Calculated properties

TaTi2SiC4 [P3m1], -1.6% uniaxial strain along [0001] / HSE06 / density of states within about 0.2 eV of the Fermi level: 0.193 states/eV per atom / energy relative to the unstrained cell: 2.246 meV/atom / uniaxial stress, positive in tension: -3.503 GPa
orthorhombic Pd$_2$GeSb [Pmc2$_1$] / HISS+SOC / density of states within about 0.2 eV of the Fermi level: 0.338 states/eV per atom
orthorhombic Y$_2$Rh$_4$AlGa$_3$ [Amm2] / HSE06 / density of states within about 0.2 eV of the Fermi level: 0.397 states/eV per atom
orthorhombic PtCu$_2$ [Cmcm] / PBEsol / density of states within about 0.2 eV of the Fermi level: 0.372 states/eV per atom
MgZrIrCo [F-43m] / WC / density of states within about 0.2 eV of the Fermi level: 0.346 states/eV per atom / mean Fermi velocity: 3.374 10⁵ m/s
orthorhombic PdNi$_3$Si$_4$ [Amm2], +1% equibiaxial strain in (100) / HSE06 / density of states within about 0.2 eV of the Fermi level: 0.196 states/eV per atom
orthorhombic Zr$_2$NbVN$_4$ [Pmm2] / HSE06 / density of states within about 0.2 eV of the Fermi level: 0.299 states/eV per atom
tetragonal BaLaCoO$_4$ [I4mm] / MGGAC / density of states within about 0.2 eV of the Fermi level: 0.316 states/eV per atom / spin polarisation near the Fermi level: -48.00 % / largest spin moment on one atom: 2.614 μB
tetragonal Ti$_2$Pd$_2$Cu$_2$InAl [P$\bar{4}$m2] / r2SCAN / density of states within about 0.2 eV of the Fermi level: 0.492 states/eV per atom
LaCoAl5 [P4/mmm], at 1.5 GPa / N12-SX / density of states within about 0.2 eV of the Fermi level: 0.209 states/eV per atom
tetragonal Nb$_4$W [I4/m], -0.75% equibiaxial strain in (001) / r2SCAN / density of states within about 0.2 eV of the Fermi level: 1.103 states/eV per atom / energy relative to the unstrained cell: 1.326 meV/atom / mean in-plane stress, positive in tension: -1.938 GPa
cubic TiIr$_2$In [Fm$\bar{3}$m] / r2SCAN / density of states within about 0.2 eV of the Fermi level: 1.158 states/eV per atom / mean Fermi velocity: 2.126 10⁵ m/s
SrHfP2 [R-3m] / mBEEF / density of states within about 0.2 eV of the Fermi level: 0.080 states/eV per atom
tetragonal TaIr [P4/mmm], +1.5% uniaxial deformation along [100], cell otherwise fixed / r2SCAN / density of states within about 0.2 eV of the Fermi level: 0.718 states/eV per atom / mean Fermi velocity: 6.413 10⁵ m/s / energy relative to the unstrained cell: 5.256 meV/atom / uniaxial stress, positive in tension: 6.841 GPa
cubic Nb$_3$Ru [Fm$\bar{3}$m], 10 GPa / OFR2 / density of states within about 0.2 eV of the Fermi level: 0.532 states/eV per atom / mean Fermi velocity: 5.664 10⁵ m/s
trigonal WRuAl [P3$_1$12] / WC / density of states within about 0.2 eV of the Fermi level: 0.640 states/eV per atom